Calculated properties

We ran ωB97M-V//ωB97X-D3(BJ) on the gas-phase dissociation TiF2(NMe2) → TiF2 + NMe2 (remark: not checked against measurements) and found that its energy required to break the bond at T = 0 K is 3.59 eV. When the gas-phase dissociation MoOCl(OMe) → MoCl(OMe) + O is calculated with CCSD(T)//ωB97X-D3(BJ) (remark: not checked against measurements; some of this molecule's thresholds have a large triples correction), the energy required to break the bond at T = 0 K is 6.84 eV. We ran CCSD(T)//ωB97X-D3(BJ) on the gas-phase dissociation CF3C≡CH → CF3 + C2H (parent molecule: 3,3,3-trifluoropropyne) (remark: not checked against measurements) and found that its energy required to break the bond at T = 0 K is 5.35 eV. When the TaCl5 + H2O dissociation channel of the isolated TaCl5(OH2) molecule is calculated with PBE0-D3(BJ)//ωB97X-D3(BJ) (remark: not checked against measurements), the energy required to break the bond at T = 0 K is 0.68 eV. We ran PBE0-D3(BJ)//ωB97X-D3(BJ) on the BH2 + F channel of gas-phase BH2F dissociation (remark: not checked against measurements) and found that its energy required to break the bond at T = 0 K is 7.11 eV. We ran r2SCAN-D4//ωB97X-D3(BJ) on the WCl(NH2) + Cl channel of gas-phase WCl2(NH2) dissociation (remark: not checked against measurements; a ground state's spin is unsure) and found that its energy required to break the bond at T = 0 K is 4.68 eV. We ran ωB97M-V//ωB97X-D3(BJ) on the gas-phase dissociation InMe2(acac) → InMe(acac) + CH3 (acac: acetylacetonato) (remark: not checked against measurements) and found that its energy required to break the bond at T = 0 K is 2.85 eV. We ran B2GP-PLYP-D3(BJ)//ωB97X-D3(BJ) on the gas-phase dissociation Si(CH2Ph)Cl3 → SiCl3 + CH2Ph (remark: not checked against measurements; spin-contaminated) and found that its energy required to break the bond at T = 0 K is 3.59 eV. We ran PBE0-D3(BJ)//ωB97X-D3(BJ) on the gas-phase dissociation nPrNH2 → CH3CH2CH2NH + H (parent molecule: propylamine) (remark: not checked against measurements) and found that its energy required to break the bond at T = 0 K is 4.04 eV. When the gas-phase dissociation ZnCl(OMe) → ZnCl + OCH3 is calculated with ωB97M-V//ωB97X-D3(BJ) (remark: not checked against measurements), the energy required to break the bond at T = 0 K is 3.43 eV. We ran r2SCAN-D4//ωB97X-D3(BJ) on the gas-phase dissociation Ti(C5Me5)(OMe) → Ti(C5Me5) + OCH3 (remark: not checked against measurements; a ground state's spin is unsure) and found that its energy required to break the bond at T = 0 K is 4.88 eV. We ran B2GP-PLYP-D3(BJ)//ωB97X-D3(BJ) on the gas-phase dissociation MeOCH2CH2OMe → CH3OCH2CH2O + CH3 (parent molecule: 1,2-dimethoxyethane) (remark: not checked against measurements) and found that its energy required to break the bond at T = 0 K is 3.42 eV. When the gas-phase dissociation AlMe3(NCMe) → AlMe2(NCMe) + CH3 (NCMe: acetonitrile) is calculated with B2GP-PLYP-D3(BJ)//ωB97X-D3(BJ) (remark: not checked against measurements), the energy required to break the bond at T = 0 K is 3.14 eV. We ran r2SCAN-D4//ωB97X-D3(BJ) on the gas-phase dissociation TaF2Cl3 → TaF2Cl2 + Cl (remark: not checked against measurements) and found that its energy required to break the bond at T = 0 K is 4.15 eV. When the gas-phase dissociation Hf(MeCp) → Hf + MeCp is calculated with B2GP-PLYP-D3(BJ)//ωB97X-D3(BJ) (remark: not checked against measurements; spin-contaminated; an atom's spin-orbit lowering may be too small), the energy required to break the bond at T = 0 K is 4.27 eV. We ran r2SCAN-D4//ωB97X-D3(BJ) on the gas-phase dissociation Mo(EtCp)(CO)2(NO) → Mo(EtCp)(CO)(NO) + CO (remark: not checked against measurements) and found that its energy required to break the bond at T = 0 K is 2.41 eV. We ran PBE0-D3(BJ)//ωB97X-D3(BJ) on the gas-phase dissociation BMe3(NCMe) → BMe2(NCMe) + CH3 (NCMe: acetonitrile) (remark: not checked against measurements) and found that its energy required to break the bond at T = 0 K is 2.45 eV. When the SnH + SiH3 dissociation channel of the isolated SnH(SiH3) molecule is calculated with ωB97M-V//ωB97X-D3(BJ) (remark: not checked against measurements), the energy required to break the bond at T = 0 K is 2.19 eV. When the CF3CF2CH2 + H channel of gas-phase CF3CF2CH3 dissociation (parent molecule: 1,1,1,2,2-pentafluoropropane) is calculated with ωB97M-V//ωB97X-D3(BJ) (remark: not checked against measurements), the energy required to break the bond at T = 0 K is 4.47 eV. When the CN + CH2 dissociation channel of the isolated CH2CN molecule (parent molecule: cyanomethyl radical) is calculated with r2SCAN-D4//ωB97X-D3(BJ) (remark: not checked against measurements), the energy required to break the bond at T = 0 K is 5.91 eV. We ran PBE0-D3(BJ)//ωB97X-D3(BJ) on the gas-phase dissociation PtCl2 → PtCl + Cl (remark: not checked against measurements) and found that its energy required to break the bond at T = 0 K is 3.65 eV. We ran B2GP-PLYP-D3(BJ)//ωB97X-D3(BJ) on the gas-phase dissociation WO2(OiPr)2 → WO(OiPr)2 + O (remark: not checked against measurements) and found that its energy required to break the bond at T = 0 K is 7.12 eV. When the gas-phase dissociation GeCl2(OMe2) → GeCl2 + Me2O is calculated with ωB97M-V//ωB97X-D3(BJ) (remark: not checked against measurements), the energy required to break the bond at T = 0 K is 0.68 eV. When the gas-phase dissociation RhCp(cod) → Rh(cod) + Cp (cod: 1,5-cyclooctadiene) is calculated with PBE0-D3(BJ)//ωB97X-D3(BJ) (remark: not checked against measurements), the energy required to break the bond at T = 0 K is 3.87 eV. When the gas-phase dissociation SiMe2(OH) → SiMe2 + OH is calculated with PBE0-D3(BJ)//ωB97X-D3(BJ) (remark: not checked against measurements), the energy required to break the bond at T = 0 K is 4.36 eV. We ran CCSD(T)//ωB97X-D3(BJ) on the loss of one Se atom from Se(NH2) to give NH2 in the gas phase (remark: not checked against measurements) and found that its energy required to break the bond at T = 0 K is 2.65 eV. We ran ωB97M-V//ωB97X-D3(BJ) on bond breaking in a free YI molecule to give neutral Y and I atoms (remark: not checked against measurements; includes a large, rough spin-orbit shift; an atom's spin-orbit lowering may be too small) and found that its energy required to break the bond at T = 0 K is 3.55 eV. When the HfCl2(OCH2CF3) + Cl channel of gas-phase HfCl3(OCH2CF3) dissociation is calculated with ωB97M-V//ωB97X-D3(BJ) (remark: not checked against measurements), the energy required to break the bond at T = 0 K is 5.28 eV. When the GeF2 + NH2 dissociation channel of the isolated GeF2(NH2) molecule is calculated with r2SCAN-D4//ωB97X-D3(BJ) (remark: not checked against measurements), the energy required to break the bond at T = 0 K is 1.44 eV. When the gas-phase dissociation Ga(NEtMe)3 → Ga(NEtMe)2 + NEtMe is calculated with ωB97M-V//ωB97X-D3(BJ) (remark: not checked against measurements), the energy required to break the bond at T = 0 K is 3.14 eV. We ran ωB97M-V//ωB97X-D3(BJ) on the AsOBr2 + Br channel of gas-phase AsOBr3 dissociation (remark: not checked against measurements) and found that its energy required to break the bond at T = 0 K is 2.09 eV. When the gas-phase dissociation BH2(NHMe) → BH(NHMe) + H is calculated with ωB97M-V//ωB97X-D3(BJ) (remark: not checked against measurements), the energy required to break the bond at T = 0 K is 4.57 eV.